Formula, System, Theory, Remark, Result
oxygen-vacancy–nitrogen complex near the interface of an amorphous HfO2 film on amorphous SiO2, 1.2 Å into the amorphous HfO2 from interface 1, TASK, one site in one model; a metastable level in HSE06; includes a wider rearrangement of the stack; an unsure charge correction; the same calculation in HSE06 missed its lab check, "ε(+3/+2) − E_VBM, a-HfO2 0.89 eV"
H interstitial defect near the HfO2–GaN(0001) interface, "2.4 Å into the GaN from interface 2, the N face, (000-1), of GaN against HfO2, bonded to 1 N at charge +1, bonded to 3 Ga at charge -1", hybrid DFT (HSE06), one site in one model; one charge is only metastable; its depth differs with its charge; this method missed its lab check, "ε(+1/-1) − E_VBM, a-HfO2 4.17 eV; separation between the amorphous HfO2 conduction-band edge and the +1/-1 trap level, E_C − E_t 1.39 eV"
interstitial O near the a-HfO2/a-Al2O3 interface, "3.1 Å into the amorphous HfO2 from interface 1, bonded to 2 Hf + 1 O at charge +2, bonded to 3 Hf at charge -2", TASK, one site in one model; one charge is only metastable; the glass itself may hold the carrier; not converged with the cell's size; the same calculation in HSE06 missed its lab check, "ε(+2/+1) − E_VBM, a-HfO2 -0.23 eV"
arsenic vacancy near the HfO2/GaAs(110) interface, "3.1 Å into the GaAs from interface 1, the upper (110) face of GaAs against HfO2, at a site bonded to 4 Ga", hybrid DFT (HSE06), one site in one model; a metastable level; the defect moves or rebonds away from this site; this method missed its lab check, "ε(0/-1) − E_VBM, a-HfO2 3.83 eV; separation between the amorphous HfO2 conduction-band edge and the 0/-1 trap level, E_C − E_t 1.72 eV"